La3Bi2Se in P-3m1, gap: HSE06, wavelength: 193, period: 100, width: 30, height: 150 by PBEsol, with independent particles → film refractive index at 193 nm 1.32, extinction coefficient k of the film at 193 nm 2.31
IrLaAs in I4_1md, gap: HSE06, wavelength: 193, period: 100, width: 30, height: 150 by r2SCAN, with independent particles → film refractive index at 193 nm 1.98, extinction coefficient k of the film at 193 nm 1.97
pilsenite (Bi4Te3) in R-3m, gap: HSE06, wavelength: 193, period: 100, width: 30, height: 150 by r2SCAN, with independent particles → film refractive index at 193 nm 1.39, extinction coefficient k of the film at 193 nm 1.25
Pb3GeO5 in P21, gap: G0W0, wavelength: 193, period: 100, width: 30, height: 150 by r2SCAN+rVV10 with the gap of G₀W₀@r2SCAN, with independent particles → film refractive index at 193 nm 2.40, extinction coefficient k of the film at 193 nm 1.37
Ag4MgSc3 in P4/mmm, gap: HSE06, wavelength: 193, period: 100, width: 30, height: 150 by r2SCAN, with independent particles → film refractive index at 193 nm 1.48, extinction coefficient k of the film at 193 nm 2.09
InNiF6 in P-1, gap: G0W0, wavelength: 193, period: 100, width: 30, height: 150 by r2SCAN with the gap of VASP's G₀W₀@r2SCAN, with independent particles → film refractive index at 193 nm 1.98, extinction coefficient k of the film at 193 nm 0.53
Bi2OF4 in C2/c, gap: G0W0, wavelength: 193, period: 100, width: 30, height: 150 by r2SCAN+rVV10 with the gap of G₀W₀@r2SCAN, with independent particles → film refractive index at 193 nm 2.49, extinction coefficient k of the film at 193 nm 0.00
Ta2Cr2O11 in P2_1/m, gap: G0W0, wavelength: 193, period: 100, width: 30, height: 150 by r2SCAN+U with the gap of G₀W₀@r2SCAN, with independent particles → film refractive index at 193 nm 2.27, extinction coefficient k of the film at 193 nm 1.36